formula	symmetry	case	method	work function [eV]
(10-11) InZn2La4 surface	R-3m	8.9-Å-thick slab	r²SCAN	2.81